Calculated properties

Compound	Symmetry	System	Method	Remark	Result
SrCu<sub>2</sub>SiS<sub>4</sub> (100) surface	I-42m, no. 121	slab thickness = 6.1 Å	HSE06	-	surface energy σ 0.34 J/m^2
MgLa<sub>2</sub>Zn<sub>3</sub>Al<sub>4</sub>	P-4m2, no. 115	neutral aluminum vacancy defect (VAl) (site 3 of 3), 30-atom host supercell, chemical potentials taken from the elemental phases	PBEsol	-	formation energy E<sub>f</sub> 0.94 eV
Sc<sub>3</sub>PdGa<sub>5</sub>	P31m, no. 157	neutral scandium vacancy defect (VSc), 27-atom host supercell, chemical potentials taken from the elemental phases	r2SCAN+D3(BJ)-ATM	-	formation energy E<sub>f</sub> 3.43 eV
Nb<sub>2</sub>WMo (110) surface	P4/mmm, no. 123	slab thickness = 9.0 Å	BEEF-vdW	-	near-Fermi-level density of states (DOS, window half-width ≈ 0.2 eV) 0.930 states/eV per atom
Sc<sub>2</sub>Ga<sub>2</sub>GeO<sub>8</sub>	C2/m, no. 12	neutral scandium vacancy defect (VSc), 26-atom host supercell	HSE06	-	calculated maximum bandgap in the neighbourhood of the Fermi energy 2.375 eV; calculated energy gap between occupied and unoccupied states 2.375 eV; total spin magnetic moment of the cell 3 μB; maximum local spin moment 0.832 μB
SrMgGaGe2	I-4m2	(100) surface, 6.5 Å film	PBEsol	-	mean nearest-neighbour (NN) spacing 2.728 Å; slab thickness d between the centres of the outermost atoms 4.674 Å; shortest nearest-neighbor distance 2.497 Å
SrAg<sub>2</sub>GeS<sub>4</sub>	I222, no. 23	-	PBEsol	without LO-TO splitting	top zone-centre optical mode 384 cm⁻¹
HfFe4Al	F-43m	-	r2SCAN	-	near-Fermi-level density of states (DOS, window half-width ≈ 0.4 eV) 0.735 states/eV per atom; spin polarization around the Fermi energy -20.59 %; maximum local spin moment 2.234 μB
In<sub>6</sub>AlSb<sub>7</sub>	I-4m2, no. 119	substitutional germanium impurity at the indium site (GeIn) (site 1 of 3), 1 in every 12 substituted	r2SCAN+SOC	doubtful: it includes the strain energy of another functional's geometry	energy of substitution 1.30 eV
MgSiPAs	-	thin film exposing the (010) face, ~8 Å thick ({110} of the parent tetragonal lattice), outermost As replaced by Bi	HSE06	-	ionization potential (IP) 5.23 eV
InGa4Sb5	Imm2	(010) surface, 10.9 Å film	GW (G0W0 from r2SCAN)	-	calculated lowest direct band-gap energy E<sub>dir</sub> 1.399 eV
Ag<sub>3</sub>In (001) surface	Pmmn, no. 59	slab thickness = 10.2 Å	PBEsol	-	WF 4.34 eV
BaCaRu<sub>2</sub>O<sub>6</sub>	Pmn2<sub>1</sub>, no. 31	-	MS-PBEl	doubtful: a missing or small moment may come from starting with too little spin, or none	near-Fermi-level density of states (DOS, window half-width ≈ 0.4 eV) 0.803 states/eV per atom
SnGe<sub>2</sub>Si<sub>2</sub> (100) surface	C2/m, no. 12	slab thickness 10.1 Å, H-passivated	N12	-	ionization potential (IP) 4.33 eV
CaCuO2	Cmmm	(110) surface, 13.5 Å film	AM05	-	near-Fermi-level density of states (DOS, window half-width ≈ 0.2 eV) 0.601 states/eV per atom
Mo3ReS6Se2	Imm2	V substituting for Mo (next to 6 S), 1 in 6	r2SCAN+D3(BJ)	-	unit-cell parameter a 3.210 Å; b-axis lattice constant 25.00 Å; length of lattice vector c 5.524 Å; average bond length at the dopant site (6 nearest neighbors) 2.359 Å; relative variation of the volume per atom -0.646 %